{"compound": "amorphous Al2O3 on amorphous InGaZnO4", "system": "Zn atom (bonded to 3 O at 1.85 to 1.99 Å; 3.9 Å from the defect's centre; 0.4 Å into the amorphous InGaZnO4 from the interface) at N on O's site with added H (charge +6; 3.7 Å into the amorphous InGaZnO4 from the interface) in a stack", "method": "r2SCAN ΔSCF on HSE06 geometries", "remark": "atoms' shifts narrowly missed their lab check; one small model of the interface; includes a wider rearrangement of the stack; an unsure alignment; atoms move off their sites", "core-level Zn 2p binding-energy shift (relative to the mean line inside the amorphous InGaZnO4 without the defect) [eV]": 1.95}
{"compound": "a-InGaZnO (In:Ga:Zn = 1:3:6)", "system": "Zn atom (neighbours O at 1.91, 1.99, 2.00 and 2.07 Å; nearest metal Ga at 2.96 Å; 2.43 Å from the defect) at interstitial H (charge +1; as a hydroxyl; nearest metals Zn at 2.3 Å, Zn at 2.4 Å, Zn at 2.5 Å, Zn at 2.6 Å and In at 2.8 Å)", "method": "LAK ΔSCF on r2SCAN geometries", "remark": "not checked against measurements; a learned potential made the glass; includes a lasting rearrangement of the glass; without the cell's charged background, about 0.2 eV higher per unit of positive charge", "core-level Zn 2p binding-energy shift (relative to its element's mean in the defect-free film) [eV]": -0.33}
{"compound": "amorphous In-Ga-Zn oxide (In:Ga:Zn = 5:1:3)", "system": "Zn atom (neighbours O at 1.96, 1.96 and 1.98 Å; H at 1.62 Å; nearest metal Zn at 2.69 Å; 1.62 Å from the defect) at an O vacancy holding one H (charge +1; as H on metal; the missing O was bonded to 3 In and 1 Zn; nearest metals Zn at 1.9 Å, In at 2.1 Å, In at 2.2 Å, In at 2.8 Å and Zn at 3.0 Å)", "method": "LAK ΔSCF on r2SCAN geometries", "remark": "not checked against measurements; a learned potential made the glass; without the cell's charged background, about 0.2 eV higher per unit of positive charge", "core-level Zn 2p binding-energy shift (relative to its element's mean in the defect-free film) [eV]": 0.37}
{"compound": "a-InGaZnO (In:Ga:Zn = 1:2:1)", "system": "Zn atom (neighbours O at 1.92, 1.93 and 1.95 Å; H at 1.71 Å; nearest metal Ga at 3.12 Å; 1.71 Å from the defect) at an O vacancy holding one H (charge +1; as H on metal; the missing O was bonded to 2 In, 1 Ga and 1 Zn; nearest metals Zn at 2.0 Å, In at 2.2 Å, In at 2.3 Å, Ga at 2.5 Å and In at 3.3 Å)", "method": "LAK ΔSCF on r2SCAN geometries", "remark": "not checked against measurements; a learned potential made the glass; without the cell's charged background, about 0.2 eV higher per unit of positive charge", "core-level Zn 2p binding-energy shift (relative to its element's mean in the defect-free film) [eV]": 0.03}
{"compound": "amorphous GaZnO_x (Ga/Zn = 1/5)", "system": "Zn atom (with a share of the trapped electrons; neighbours O at 2.02, 2.03 and 2.11 Å; nearest metal Zn at 2.51 Å; 1.54 Å from the defect) at an O vacancy (charge 0; the missing O was bonded to 1 Ga and 3 Zn; nearest metals Zn at 1.5 Å, Zn at 1.6 Å, Zn at 1.6 Å, Ga at 2.6 Å and Zn at 3.2 Å)", "method": "HSE06 ΔSCF on r2SCAN geometries", "remark": "not checked against measurements; a learned potential made the glass", "core-level Zn 2p binding-energy shift (relative to its element's mean in the defect-free film) [eV]": -0.04}
{"compound": "amorphous InGaZnO4 of low density (5.53 g/cm³)", "system": "Zn atom (with a share of the trapped electrons; neighbours O at 1.98 and 1.98 Å; H at 1.94 Å; nearest metal Ga at 2.49 Å; 1.23 Å from the defect) at an O vacancy holding one H (charge -1; as H on metal; the missing O was bonded to 1 Ga and 2 Zn; nearest metals Zn at 1.2 Å, Zn at 1.8 Å, Ga at 1.9 Å, Zn at 3.3 Å and Ga at 3.8 Å)", "method": "HSE06 ΔSCF on r2SCAN geometries", "remark": "not checked against measurements; a learned potential made the glass; it may ionize in a larger cell; metals trap two of the electrons, and in HSE06 such forms are almost never as stable as charge +1; without the cell's charged background, about 0.2 eV higher per unit of positive charge", "core-level Zn 2p binding-energy shift (relative to its element's mean in the defect-free film) [eV]": -0.34}
{"compound": "cubic ZnSe", "system": "chlorine atom occupying a selenium lattice site, charge +1, atom: Zn with 3 Se at 2.41 Å and 1 Cl at 2.63 Å, 2.6 Å from the defect", "method": "PBEsol ΔSCF on r2SCAN geometries", "remark": "such values missed their lab check, which had only other elements", "core-level Zn 2p binding-energy shift (relative to the perfect crystal) [eV]": 0.64}
{"compound": "amorphous GaZnO_x (Ga/Zn = 1/2)", "system": "Zn atom (with a share of the trapped electrons; neighbours O at 1.97, 2.06 and 2.23 Å; nearest metal Ga at 2.57 Å; 3.48 Å from the defect) at an O vacancy holding one H (charge -1; as H on metal; the missing O was bonded to 1 Ga and 3 Zn; nearest metals Zn at 1.8 Å, Zn at 1.9 Å, Ga at 2.3 Å, Zn at 2.4 Å and Zn at 3.3 Å)", "method": "r2SCAN ΔSCF", "remark": "not checked against measurements; a learned potential made the glass; metals trap two of the electrons, and in HSE06 such forms are almost never as stable as charge +1; includes a lasting rearrangement of the glass; without the cell's charged background, about 0.2 eV higher per unit of positive charge", "core-level Zn 2p binding-energy shift (relative to its element's mean in the defect-free film) [eV]": 0.20}
{"compound": "a-InGaZnO (In:Ga:Zn = 3:1:1)", "system": "nearest metal to an H on metal at an O vacancy holding two H (charge 0)", "method": "LAK ΔSCF on r2SCAN geometries", "remark": "not checked against measurements; a learned potential made the glass; some sites aren't minima in HSE06; some sites include a lasting rearrangement of the glass", "core-level Zn 2p binding-energy shift (relative to its element's mean in the defect-free film, mean over 7 sites where that is Zn) [eV]": 0.07, "core-level Zn 2p binding-energy shift (relative to its element's mean in the defect-free film, lowest of 7 sites where that is Zn) [eV]": -0.26, "core-level Zn 2p binding-energy shift (relative to its element's mean in the defect-free film, highest of 7 sites where that is Zn) [eV]": 0.53, "scatter (1σ) of the core-level Zn 2p binding-energy shift (over 7 sites where that is Zn) [eV]": 0.26}
{"compound": "amorphous GaZnO_x (Ga/Zn = 5/1)", "system": "Zn atom (neighbours O at 1.98, 2.02, 2.16 and 2.18 Å; H at 1.68 Å; nearest metal Ga at 2.75 Å; 1.68 Å from the defect) at interstitial H (charge -1; as H on metal; nearest metals Zn at 1.7 Å, Ga at 1.7 Å, Zn at 2.8 Å, Ga at 3.1 Å and Ga at 3.1 Å)", "method": "LAK ΔSCF on r2SCAN geometries", "remark": "not checked against measurements; a learned potential made the glass; usually not the lowest form at this charge; without the cell's charged background, about 0.2 eV higher per unit of positive charge", "core-level Zn 2p binding-energy shift (relative to its element's mean in the defect-free film) [eV]": -0.12}
{"compound": "amorphous InZnO_x (In/Zn = 1/5)", "system": "metal atom (of those within 4 Å) whose 1s level changes most at interstitial H (charge +1)", "method": "HSE06 ΔSCF on r2SCAN geometries", "remark": "not checked against measurements; a learned potential made the glass; without the cell's charged background, about 0.2 eV higher per unit of positive charge; some sites include a lasting rearrangement of the glass", "core-level Zn 2p binding-energy shift (relative to its element's mean in the defect-free film, mean over 25 sites where that is Zn) [eV]": 0.20, "core-level Zn 2p binding-energy shift (relative to its element's mean in the defect-free film, lowest of 25 sites where that is Zn) [eV]": -0.38, "core-level Zn 2p binding-energy shift (relative to its element's mean in the defect-free film, highest of 25 sites where that is Zn) [eV]": 0.92, "core-level Zn 2p binding-energy shift (relative to its element's mean in the defect-free film, mean over the 3 sites where it's bonded to 3 O) [eV]": 0.64, "core-level Zn 2p binding-energy shift (relative to its element's mean in the defect-free film, mean over the 21 sites where it's bonded to 4 O) [eV]": 0.15}
{"compound": "amorphous InZnO_x (In/Zn = 2/1)", "system": "Zn atom (neighbours O at 1.92, 1.96, 2.00, 2.17 and 2.43 Å; nearest metal Zn at 2.92 Å; 2.42 Å from the defect) at interstitial H (charge +1; as a hydroxyl; nearest metals Zn at 2.4 Å, Zn at 2.5 Å, In at 2.6 Å, Zn at 2.6 Å and Zn at 3.0 Å)", "method": "r2SCAN ΔSCF", "remark": "not checked against measurements; a learned potential made the glass; without the cell's charged background, about 0.2 eV higher per unit of positive charge", "core-level Zn 2p binding-energy shift (relative to its element's mean in the defect-free film) [eV]": 0.22}
{"compound": "a-Al2O3-coated a-In3GaZn2O8", "system": "Zn atom (bonded to 3 O at 1.92 to 2.06 Å, 1 Zn at 2.44 Å and 1 In at 2.95 Å; 1.5 Å from the defect's centre; 5.4 Å into the amorphous In3GaZn2O8 from the interface) at an O vacancy (charge 0; 5.2 Å into the amorphous In3GaZn2O8 from the interface) in a stack", "method": "HSE06 ΔSCF", "remark": "atoms' shifts narrowly missed their lab check; one small model of the interface", "core-level Zn 2p binding-energy shift (relative to the mean line inside the amorphous In3GaZn2O8 without the defect) [eV]": 0.11}
{"compound": "a-Al2O3-coated a-InGaZn4O7", "system": "added Zn atom (bonded to 4 O at 1.89 to 2.24 Å; 0.2 Å into the amorphous InGaZn4O7 from the interface) at Zn on Al's site (charge -1; 0.2 Å into the amorphous InGaZn4O7 from the interface) in a stack", "method": "HSE06 ΔSCF", "remark": "atoms' shifts narrowly missed their lab check; one small model of the interface", "core-level Zn 2p binding-energy shift (relative to the mean line inside the amorphous InGaZn4O7 without the defect) [eV]": -0.58}
{"compound": "a-InGaZnO (In:Ga:Zn = 3:1:2)", "system": "Zn atom (neighbours O at 2.01, 2.08, 2.11, 2.13, 2.18 and 2.43 Å; nearest metal Ga at 2.77 Å; 3.75 Å from the defect) at an O vacancy (charge +2; the missing O was bonded to 3 In; nearest metals In at 2.5 Å, In at 2.6 Å, In at 3.0 Å, Zn at 3.2 Å and Zn at 3.4 Å)", "method": "r2SCAN ΔSCF", "remark": "not checked against measurements; a learned potential made the glass; without the cell's charged background, about 0.2 eV higher per unit of positive charge", "core-level Zn 2p binding-energy shift (relative to its element's mean in the defect-free film) [eV]": -0.11}
{"compound": "amorphous GaZnO_x (Ga/Zn = 1/1)", "system": "Zn atom (neighbours O at 1.86, 1.88 and 1.89 Å; nearest metal Zn at 2.98 Å; 2.13 Å from the defect) at an O vacancy (charge +2; the missing O was bonded to 4 Zn; nearest metals Zn at 1.8 Å, Zn at 2.1 Å, Zn at 2.4 Å, Zn at 2.5 Å and Ga at 3.0 Å)", "method": "LAK ΔSCF on r2SCAN geometries", "remark": "not checked against measurements; a learned potential made the glass; without the cell's charged background, about 0.2 eV higher per unit of positive charge", "core-level Zn 2p binding-energy shift (relative to its element's mean in the defect-free film) [eV]": 0.38}
{"compound": "amorphous HfO2 on amorphous InGaZn4O7", "system": "Zn atom (bonded to 4 O at 1.93 to 2.03 Å; 2.7 Å from the defect's centre; 0.3 Å into the amorphous HfO2 from the interface) at an O vacancy (charge +2; 2.0 Å into the amorphous InGaZn4O7 from the interface) in a stack", "method": "PBEsol ΔSCF on HSE06 geometries", "remark": "atoms' shifts narrowly missed their lab check; one small model of the interface; includes a wider rearrangement of the stack; atoms move off their sites", "core-level Zn 2p binding-energy shift (relative to the same atom without the defect) [eV]": 0.33, "initial-state part of the Zn 2p shift (relative to the same atom without the defect) [eV]": 0.41, "final-state (screening) part of the Zn 2p shift (relative to the same atom without the defect) [eV]": -0.08}
{"compound": "a-InGaZnO (In:Ga:Zn = 1:3:2)", "system": "Zn atom (neighbours O at 1.95, 1.97 and 2.01 Å; H at 1.72 Å; nearest metal Zn at 2.89 Å; 1.7 Å from the defect) at an O vacancy holding two H (charge 0; as two H on metals; the missing O was bonded to 1 Ga and 3 Zn; nearest metals Zn at 1.7 Å, Zn at 2.0 Å, Ga at 2.3 Å, Zn at 2.9 Å and Ga at 3.2 Å)", "method": "LAK ΔSCF on r2SCAN geometries", "remark": "not checked against measurements; a learned potential made the glass", "core-level Zn 2p binding-energy shift (relative to its element's mean in the defect-free film) [eV]": 0.18}
{"compound": "a-InGaZnO (In:Ga:Zn = 2:1:3)", "system": "Zn atom (neighbours O at 1.97, 2.10, 2.12 and 2.14 Å; H at 1.65 Å; nearest metal Zn at 2.67 Å; 1.65 Å from the defect) at an O vacancy holding one H (charge -1; as H on metal; the missing O was bonded to 1 In and 3 Zn; nearest metals In at 1.6 Å, Zn at 2.0 Å, Zn at 2.0 Å, Zn at 2.2 Å and Zn at 3.1 Å)", "method": "HSE06 ΔSCF on r2SCAN geometries", "remark": "not checked against measurements; a learned potential made the glass; it may ionize in a larger cell; metals trap two of the electrons, and in HSE06 such forms are almost never as stable as charge +1; without the cell's charged background, about 0.2 eV higher per unit of positive charge", "core-level Zn 2p binding-energy shift (relative to its element's mean in the defect-free film) [eV]": -0.17}
{"compound": "a-InGaZnO (In:Ga:Zn = 2:1:2)", "system": "Zn atom (neighbours O at 1.90, 1.95, 2.04 and 2.10 Å; nearest metal Zn at 3.03 Å), quenched sample no. 5, free of defects", "method": "r2SCAN ΔSCF", "remark": "not checked against measurements; a learned potential made the glass", "core-level Zn 2p binding-energy shift (relative to its element's mean in the defect-free film) [eV]": 0.23}